First-principles data

r2SCAN run on AlSiP (space group P3m1) finished: elastic stiffness constant C11 = 174 GPa, elastic stiffness constant C12 = 53.1 GPa, elastic stiffness constant C13 = 43.2 GPa, elastic stiffness constant C33 = 189 GPa, elastic stiffness constant C44 = 48.9 GPa, elastic stiffness constant C14 = -13.8 GPa
r2SCAN run on La2Ti2O5S2 (space group I4/mmm) finished: occupation n_5d per La atom = 1.5, normalized first moment of the occupied La 5d projected density of states about the VBM = -3.19 eV, occupation n_4f per La atom = 0.2, normalized first moment of the occupied La 4f projected density of states about the VBM = -1.88 eV, occupation n_3d per Ti atom = 2.0, normalized first moment of the occupied Ti 3d projected density of states about the VBM = -4.35 eV
r2SCAN run on Sc3TaRh4 (space group P4/mmm) finished: reflectance at a wavelength of 450 nm = 35 %, reflectance at a wavelength of 550 nm = 44 %, reflectance at a wavelength of 633 nm = 54 %, reflectance at a wavelength of 650 nm = 56 %
r²SCAN+rVV10 run on Ba2Bi2O2S3 (space group C2/m) finished: K/G = 1.80, longitudinal elastic wave velocity (v_l) = 3.67 km/s, transverse speed of sound = 2.07 km/s, average sound speed v_avg = 2.31 km/s, Debye temp. = 237 K, minimum lattice contribution to the thermal conductivity = 0.52 W/(m K)
r2SCAN run on KLi6SbO6 (space group R-3m) finished: electric field gradient V_zz at O = 7.92 ×10²¹ V/m², O quadrupolar asymmetry parameter η_Q = 0.18, O NQCC (absolute value) = 4.90 MHz, max. NQR freq. (O) = 1.46 MHz
r2SCAN run on Pd15Sn4Bi (space group P4/mmm) finished: imaginary part of the interband dielectric function at 3 eV = 12, imaginary part of the interband dielectric function at 5 eV = 6.2
HSE06 run on Fr2AuO2 (space group I4/mmm) finished: theoretical energy band gap = 1.04 eV
r2SCAN run on NaLiNH (space group Pnma) finished: electron effective mass along [100] = 0.30 m_0, electron m* (∥ b) = 0.35 m_0, electron effective mass m_e* along the c direction = 0.62 m_0
r2SCAN run on Mg8Pt2Si (space group Immm) finished: occupation n_5d per Pt atom = 9.5, barycentre of the filled part of the Pt 5d band referenced to the Fermi energy = -3.44 eV, occupation n_3p per Si atom = 4.3, barycentre of the filled part of the Si 3p band referenced to the Fermi energy = -2.83 eV
HSE06 run on Cu6CoF12 (space group P-1) finished: theoretical bandgap E_g for a single spin orientation = 4.24 eV
r2SCAN run on CsRb2RuF6 (space group Pmmn) finished: μ_Ru = 0.65 μ_B
r2SCAN run on ordered Hf1.5Zr1.5Al (space group R32) finished: saturation magnetic polarisation J_s = 0.030 T, spin polarisation P(E_F) = 19 %
r²SCAN+rVV10 shifted to the HSE06 gap run on ordered CsI0.8Cl0.2 (space group Immm) finished: threshold energy for direct absorption of 1 per micrometer = 5.02 eV, theoretical optical absorption onset relative to E_g = 0.05 eV, threshold energy for direct absorption of 10 per micrometer = 5.47 eV, α_dir(589 nm) = 0.00 per μm, photovoltaic efficiency limit of a 0.5 μm film from direct optical transitions = 0.0 %
r2SCAN run on CuZnGa4 (space group I4/mcm) finished: occupation n_3d per Cu atom = 9.7, barycentre of the filled part of the Cu 3d band referenced to the Fermi energy = -4.06 eV, occupation n_3d per Zn atom = 9.9, barycentre of the filled part of the Zn 3d band referenced to the Fermi energy = -7.96 eV, occupation n_4s per Ga atom = 1.2, barycentre of the filled part of the Ga 4s band referenced to the Fermi energy = -5.99 eV
r2SCAN run on Sr5MgZn2 (space group I4/mcm) finished: K/G = 3.13, longitudinal elastic wave velocity (v_l) = 2.93 km/s, transverse speed of sound = 1.39 km/s, average sound speed v_avg = 1.56 km/s, Debye temp. = 137 K, minimum lattice contribution to the thermal conductivity = 0.28 W/(m K)
r²SCAN+U+rVV10 run on (NH4)3KCu2Cl8·4H2O (space group P-4) finished: E above hull = 3 meV per atom, crystallographic density D_x = 2.19 g/cm³